crystal & space group & case & method & remark & result \\
\hline
Sn$_3$S$_4$Se$_2$ & C2/m & two-dimensional (2D) nanosheet, 2L & r²SCAN+D3(BJ) & - & mean NN distance 2.596 Å; thickness d from the bottommost to the topmost atom 9.312 Å; average interlayer spacing 6.097 Å \\
Nb$_3$V$_8$Mo & P3m1 & titanium substitutional on niobium (next to 4 Nb and 12 V), 1 in every 9 substituted & PBEsol & - & ΔE$_{sub}$ 0.20 eV \\
In$_6$Ga$_2$TeSe$_7$ & Cm & two-dimensional (2D) nanosheet, 2L & TM & doubtful & electron affinity χ 4.20 eV \\
MnRh$_4$NiGa$_2$ & P4/mmm & - & r²SCAN & - & mean density of states in a window of roughly ±0.4 eV centred on E$_F$ 0.458 states/eV per atom; spin polarization near the Fermi level -30.24 %; max. atomic spin moment m$_s$ 3.945 μB \\
WMo$_2$Al$_8$ & C2/m & (100) surface plane, 13.5 Å thick film & BLYP & - & mean density of states in a window of roughly ±0.2 eV centred on E$_F$ 0.455 states/eV per atom \\
WFe$_2$Ni & I$\bar{4}$m2 & - & optB86b-vdW & - & net magnetic moment μ 0.69 μB/atom \\
Ca$_2$Pd$_3$AuGa$_4$ & C222 & zinc substitutional on gallium (site 2 of 3), 1 in every 12 substituted & r²SCAN & doubtful: this method may have relaxed the cell to another structure than the given one & mean density of states in a window of roughly ±0.4 eV centred on E$_F$ 0.444 states/eV per atom \\
ZrNiCu$_4$ & F$\bar{4}$3m & - & PBEsol & - & Hill-averaged Poisson ratio 0.325 \\
Ta3Cu & Pm-3n & - & r²SCAN & - & mean density of states in a window of roughly ±0.4 eV centred on E$_F$ 1.101 states/eV per atom \\
TiRhPtPd & P$\bar{1}$ & - & PET-OMat-S (machine-learned potential) & - & G$_{Hill}$ 107.0 GPa; isotropic Young's modulus in the Voigt–Reuss–Hill (VRH) scheme 275.2 GPa; Hill-averaged Poisson ratio 0.285; aggregate compressional wave velocity V$_P$ 5.310 km s⁻¹; transverse acoustic velocity v$_T$ in polycrystalline form 2.909 km s⁻¹; Θ$_D$ (elastic) 392.9 K \\
ordered PbS$_{0.5}$Se$_{0.5}$ & I4$_1$/amd & (110) surface plane, 6.4 Å thick film & HSE06 & doubtful & work function 4.42 eV \\
In$_3$PSb$_2$ & P$\bar{3}$m1 & (11$\bar{2}$0) surface plane, 4.0 Å thick film & HISS & doubtful: it includes the strain energy of another functional's geometry & surface energy 0.19 J m⁻² \\